ωB97M-V//ωB97X-D3(BJ) gives gaseous Ni(NMe2)⁻ (anion of: (dimethylamido)nickel) (remark: a ground state's spin is unsure) a lowest-energy spin multiplicity of 3.

ωB97M-V//ωB97X-D3(BJ) gives gaseous VMe4⁻ (anion of: tetramethylvanadium) a lowest-energy spin multiplicity of 3.

ωB97M-V//ωB97X-D3(BJ) predicts that gaseous RuH(PF3)2 (name: hydridobis(trifluorophosphine)ruthenium) has a lowest-energy spin multiplicity of 2.

ωB97M-V//ωB97X-D3(BJ) predicts that gaseous PdBr2⁺ (rearranged, cation of: palladium dibromide) has a lowest-energy spin multiplicity of 2.

ωB97M-V//ωB97X-D3(BJ) predicts that gaseous IrClBr2 (name: dibromochloroiridium) has a lowest-energy spin multiplicity of 3.

ωB97M-V//ωB97X-D3(BJ) gives gaseous SiH2(SMe)⁺ (cation of: dihydrido(methanethiolato)silicon) a lowest-energy spin multiplicity of 1.

ωB97M-V//ωB97X-D3(BJ) gives gaseous Mn(O2CH)2 (name: bis(formato)manganese) a lowest-energy spin multiplicity of 6.

ωB97M-V//ωB97X-D3(BJ) predicts that gaseous Ni(OH)2 (name: dihydroxonickel) has a lowest-energy spin multiplicity of 3.